First-principles data

compound & theory & d$_{min}$ (film–substrate) [Å] & interfacial dipole shift [eV] \\
\hline
Sr$_{2}$GeSe$_{4}$(100) with an Au(110) overlayer, fit 4 & r²SCAN+rVV10 & 2.51 & 1.76 \\
Ga$_{4}$GeO$_{8}$(201) with a HoRh(110) overlayer & r²SCAN+rVV10 & 2.15 & -1.03 \\
BaTi$_{2}$O$_{5}$(10$\bar{1}$) with a ScPt$_{3}$(110) overlayer & r²SCAN+rVV10 & 2.10 & -0.101 \\
AlP(110) with a Ni$_{3}$S$_{2}$(10$\bar{1}$1) overlayer & r²SCAN+rVV10 & 2.28 & 0.0456 \\
Pnma Ni2Si(001) on P21 HfZrO4(001) [ferroelectric hafnia (100)], fit 4 & r²SCAN+rVV10 & 1.70 & 0.781 \\
BP(110) with a Ni$_{5}$Ge$_{3}$(100) overlayer, fit 4 & r²SCAN+rVV10 & 2.02 & -0.513 \\
HfS$_{3}$(001) with a Ti$_{9}$Se$_{2}$(100) overlayer & r²SCAN+rVV10 & 2.28 & -0.852 \\
DyNiSb(110) with an In(001) overlayer & r²SCAN+rVV10 & 2.64 & 0.458 \\